According to r2SCAN, amorphous Hf56Lu30Ta14 oxide (remark: a learned potential made the glass) has a static dielectric constant of 18.0.